Computed values

scalar-relativistic MP2 gives a neutral N atom interacting with a neutral Rb atom in vacuum (lowest state identified, atoms colliding head-on, vs. initial relative kinetic energy) (remark: not checked against measurements) a r_min(E = 1000 eV) of 0.408 Å and a r_min(E = 3000 eV) of 0.2602 Å.
scalar-relativistic CCSD(T) predicts that a neutral Cu atom interacting with a neutral I atom in vacuum (lowest state identified, atoms colliding head-on, vs. initial relative kinetic energy) (remark: not checked against measurements) has a r_min(E = 1 eV) of 1.785 Å, a r_min(E = 3 eV) of 1.709 Å, a r_min(E = 10 eV) of 1.552 Å, a r_min(E = 30 eV) of 1.346 Å, a r_min(E = 100 eV) of 1.095 Å and a r_min(E = 300 eV) of 0.875 Å.
scalar-relativistic LDA predicts that an isolated pair of neutral I and Hf atoms (lowest electronic state found, head-on collision, by centre-of-mass energy) (remark: not checked against measurements; lacks spin-orbit coupling, which matters here) has a r_min(E = 1 eV) of 1.993 Å, a r_min(E = 3 eV) of 1.925 Å, a r_min(E = 10 eV) of 1.772 Å, a r_min(E = 30 eV) of 1.555 Å and a r_min(E = 100 eV) of 1.259 Å.
scalar-relativistic ωB97M-V predicts that a neutral B atom interacting with a neutral Os atom in vacuum (lowest state identified, atoms colliding head-on, vs. initial relative kinetic energy) (remark: not checked against measurements) has a r_min(E = 1000 eV) of 0.4186 Å and a r_min(E = 3000 eV) of 0.2738 Å.
scalar-relativistic MP2 gives a neutral Cd atom interacting with a neutral Ba atom in vacuum (lowest state identified, atoms colliding head-on, vs. initial relative kinetic energy) (remark: not checked against measurements; less sure, as one determinant describes the pair poorly) a r_min(E = 3000 eV) of 0.530 Å.
scalar-relativistic r²SCAN gives an isolated pair of neutral Ru and Ba atoms (lowest electronic state found, head-on collision, by centre-of-mass energy) (remark: not checked against measurements) a r_min(E = 1000 eV) of 0.717 Å and a r_min(E = 3000 eV) of 0.519 Å.
scalar-relativistic r²SCAN predicts that a neutral Si atom interacting with a neutral Zn atom in vacuum (lowest state identified, atoms colliding head-on, vs. initial relative kinetic energy) (remark: not checked against measurements) has a r_min(E = 1000 eV) of 0.4664 Å and a r_min(E = 3000 eV) of 0.3115 Å.
scalar-relativistic ωB97M-V gives a neutral N atom interacting with a neutral Ca atom in vacuum (lowest state identified, atoms colliding head-on, vs. initial relative kinetic energy) (remark: not checked against measurements; the basis may hold a barely bound electron too tightly) a r_min(E = 300 eV) of 0.545 Å.
scalar-relativistic r²SCAN gives a neutral He atom interacting with a neutral B atom in vacuum (lowest state identified, atoms colliding head-on, vs. initial relative kinetic energy) (remark: not checked against measurements) a r_min(E = 1 eV) of 1.506 Å, a r_min(E = 3 eV) of 1.073 Å, a r_min(E = 10 eV) of 0.757 Å, a r_min(E = 30 eV) of 0.558 Å, a r_min(E = 100 eV) of 0.3638 Å and a r_min(E = 300 eV) of 0.207 Å.
scalar-relativistic Hartree-Fock gives a neutral Sr atom interacting with a neutral Pb atom in vacuum (lowest state identified, atoms colliding head-on, vs. initial relative kinetic energy) (remark: not checked against measurements; lacks spin-orbit coupling, which matters here) a r_min(E = 1 eV) of 2.527 Å, a r_min(E = 3 eV) of 2.330 Å, a r_min(E = 10 eV) of 1.974 Å, a r_min(E = 30 eV) of 1.625 Å and a r_min(E = 100 eV) of 1.272 Å.
scalar-relativistic LDA predicts that a neutral Ne atom interacting with a neutral I atom in vacuum (lowest state identified, atoms colliding head-on, vs. initial relative kinetic energy) (remark: not checked against measurements) has a r_min(E = 1 eV) of 2.118 Å, a r_min(E = 3 eV) of 1.850 Å, a r_min(E = 10 eV) of 1.526 Å, a r_min(E = 30 eV) of 1.243 Å, a r_min(E = 100 eV) of 0.975 Å and a r_min(E = 300 eV) of 0.742 Å.
scalar-relativistic CCSD(T) gives a neutral Si atom interacting with a neutral Mn atom in vacuum (lowest state identified, atoms colliding head-on, vs. initial relative kinetic energy) (remark: not checked against measurements; less sure, as one determinant describes the pair poorly) a r_min(E = 30 eV) of 1.156 Å.
scalar-relativistic Hartree-Fock predicts that a neutral Cr atom interacting with a neutral In atom in vacuum (lowest state identified, atoms colliding head-on, vs. initial relative kinetic energy) (remark: not checked against measurements) has a r_min(E = 1 eV) of 2.298 Å, a r_min(E = 3 eV) of 2.045 Å, a r_min(E = 10 eV) of 1.725 Å, a r_min(E = 30 eV) of 1.427 Å, a r_min(E = 100 eV) of 1.117 Å and a r_min(E = 300 eV) of 0.842 Å.
scalar-relativistic r²SCAN gives an isolated pair of neutral O and Na atoms (lowest electronic state found, head-on collision, by centre-of-mass energy) (remark: not checked against measurements) a r_min(E = 1 eV) of 1.414 Å, a r_min(E = 3 eV) of 1.334 Å, a r_min(E = 10 eV) of 1.168 Å, a r_min(E = 30 eV) of 0.907 Å, a r_min(E = 100 eV) of 0.648 Å and a r_min(E = 300 eV) of 0.4648 Å.
scalar-relativistic Hartree-Fock predicts that an isolated pair of neutral N and Ti atoms (lowest electronic state found, head-on collision, by centre-of-mass energy) (remark: not checked against measurements) has a r_min(E = 3 eV) of 1.290 Å, a r_min(E = 10 eV) of 1.114 Å, a r_min(E = 30 eV) of 0.933 Å, a r_min(E = 100 eV) of 0.729 Å, a r_min(E = 300 eV) of 0.545 Å and a r_min(E = 1000 eV) of 0.3455 Å.
scalar-relativistic Hartree-Fock predicts that an isolated pair of neutral Ar and Mo atoms (lowest electronic state found, head-on collision, by centre-of-mass energy) (remark: not checked against measurements) has a r_min(E = 1 eV) of 2.486 Å, a r_min(E = 3 eV) of 2.097 Å, a r_min(E = 10 eV) of 1.731 Å, a r_min(E = 30 eV) of 1.400 Å, a r_min(E = 100 eV) of 1.066 Å and a r_min(E = 300 eV) of 0.811 Å.
scalar-relativistic Hartree-Fock gives a neutral O atom interacting with a neutral Nb atom in vacuum (lowest state identified, atoms colliding head-on, vs. initial relative kinetic energy) (remark: not checked against measurements) a r_min(E = 1000 eV) of 0.4357 Å and a r_min(E = 3000 eV) of 0.2839 Å.
scalar-relativistic Hartree-Fock gives a neutral Mo atom interacting with a neutral Rh atom in vacuum (lowest state identified, atoms colliding head-on, vs. initial relative kinetic energy) (remark: not checked against measurements) a r_min(E = 10 eV) of 1.645 Å, a r_min(E = 30 eV) of 1.380 Å, a r_min(E = 100 eV) of 1.129 Å, a r_min(E = 300 eV) of 0.910 Å, a r_min(E = 1000 eV) of 0.685 Å and a r_min(E = 3000 eV) of 0.4848 Å.
scalar-relativistic CCSD(T) predicts that a neutral Ne atom interacting with a neutral Ni atom in vacuum (lowest state identified, atoms colliding head-on, vs. initial relative kinetic energy) (remark: not checked against measurements; less sure, as one determinant describes the pair poorly) has a r_min(E = 1 eV) of 1.841 Å.
scalar-relativistic r²SCAN gives a neutral Mo atom interacting with a neutral Sb atom in vacuum (lowest state identified, atoms colliding head-on, vs. initial relative kinetic energy) (remark: not checked against measurements) a r_min(E = 1000 eV) of 0.705 Å and a r_min(E = 3000 eV) of 0.504 Å.
scalar-relativistic LDA predicts that an isolated pair of neutral Cl and Rb atoms (lowest electronic state found, head-on collision, by centre-of-mass energy) (remark: not checked against measurements) has a r_min(E = 1000 eV) of 0.532 Å and a r_min(E = 3000 eV) of 0.3576 Å.
scalar-relativistic r²SCAN predicts that a neutral Se atom interacting with a neutral Sb atom in vacuum (lowest state identified, atoms colliding head-on, vs. initial relative kinetic energy) (remark: not checked against measurements) has a r_min(E = 1 eV) of 1.874 Å, a r_min(E = 3 eV) of 1.806 Å, a r_min(E = 10 eV) of 1.654 Å, a r_min(E = 30 eV) of 1.442 Å, a r_min(E = 100 eV) of 1.159 Å and a r_min(E = 300 eV) of 0.913 Å.
scalar-relativistic Hartree-Fock gives a neutral Fe atom interacting with a neutral Kr atom in vacuum (lowest state identified, atoms colliding head-on, vs. initial relative kinetic energy) (remark: not checked against measurements) a r_min(E = 1000 eV) of 0.574 Å and a r_min(E = 3000 eV) of 0.3966 Å.
scalar-relativistic PBE0 predicts that an isolated pair of neutral Cl and Sn atoms (lowest electronic state found, head-on collision, by centre-of-mass energy) (remark: not checked against measurements) has a r_min(E = 1000 eV) of 0.582 Å and a r_min(E = 3000 eV) of 0.3927 Å.